First-principles data

Calculations on InSb₂Te₄ in No. 166 (wavelength: 633, thickness: 10) with r²SCAN+rVV10 yield a CIE 1976 colour parameter b* of -7, a C* value in CIELAB colour space of 7, a planar-surface α_s of 38 %, a light transmittance τ_v of a layer of thickness 10 nm under daylight illumination of 11 %, a width of the spectral range with hyperbolic behavior of 0.00 eV and a difference in reflectivity between polarization directions at a wavelength of 633 nm of 4 points. With PBEsol, we obtain for HfBe2 in P6/mmm (wavelength: 555, thickness: 200) a CIE 1976 colour parameter b* of 16, a C* value in CIELAB colour space of 17, a planar-surface α_s of 42 %, a light transmittance τ_v of a layer of thickness 200 nm under daylight illumination of 0.00 %, a width of the spectral range with hyperbolic behavior of 0.00 eV and a difference in reflectivity between polarization directions at a wavelength of 555 nm of 12 points. With r2SCAN, we obtain for B27 titanium monosilicide (wavelength: 633, thickness: 10) a CIE 1976 colour parameter b* of 4, a C* value in CIELAB colour space of 4, a planar-surface α_s of 45 %, a light transmittance τ_v of a layer of thickness 10 nm under daylight illumination of 27 %, a width of the spectral range with hyperbolic behavior of 0.00 eV and a difference in reflectivity between polarization directions at a wavelength of 633 nm of 1 points. With r2SCAN, we obtain for Al₃NZr₅ in No. 193 (wavelength: 920, thickness: 10) a CIE 1976 colour parameter b* of 3, a C* value in CIELAB colour space of 3, a planar-surface α_s of 44 %, a light transmittance τ_v of a layer of thickness 10 nm under daylight illumination of 26 %, a width of the spectral range with hyperbolic behavior of 0.00 eV and a difference in reflectivity between polarization directions at a wavelength of 920 nm of 1 points. Calculations on Ge₆NiY₂ in No. 64 (wavelength: 633, thickness: 10) with r2SCAN yield a CIE 1976 colour parameter b* of 2, a C* value in CIELAB colour space of 2, a planar-surface α_s of 44 %, a light transmittance τ_v of a layer of thickness 10 nm under daylight illumination of 16 %, a width of the spectral range with hyperbolic behavior of 0.00 eV and a difference in reflectivity between polarization directions at a wavelength of 633 nm of 8 points. With r2SCAN, we obtain for FeSn2 in P6222 (wavelength: 555, thickness: 200) a CIE 1976 colour parameter b* of 3, a C* value in CIELAB colour space of 3, a planar-surface α_s of 36 %, a light transmittance τ_v of a layer of thickness 200 nm under daylight illumination of 0.00 %, a width of the spectral range with hyperbolic behavior of 0.00 eV and a difference in reflectivity between polarization directions at a wavelength of 555 nm of 6 points. Calculations on CdNi₂Sc₆ in No. 71 (wavelength: 210, thickness: 10) with r2SCAN yield a CIE 1976 colour parameter b* of 2, a C* value in CIELAB colour space of 3, a planar-surface α_s of 43 %, a light transmittance τ_v of a layer of thickness 10 nm under daylight illumination of 31 %, a width of the spectral range with hyperbolic behavior of 0.00 eV and a difference in reflectivity between polarization directions at a wavelength of 210 nm of 5 points. Calculations on ZrCuSn2 in P4/nmm (wavelength: 633, thickness: 10) with r2SCAN yield a CIE 1976 colour parameter b* of 0.0, a C* value in CIELAB colour space of 1, a planar-surface α_s of 44 %, a light transmittance τ_v of a layer of thickness 10 nm under daylight illumination of 19 %, a width of the spectral range with hyperbolic behavior of 0.00 eV and a difference in reflectivity between polarization directions at a wavelength of 633 nm of 6 points.